Simulation summary

## Na2Mn2SiSe6 in C2/m
r2SCAN results
m(Mn): 3.95 μ_B
m(Si): 0.04 μ_B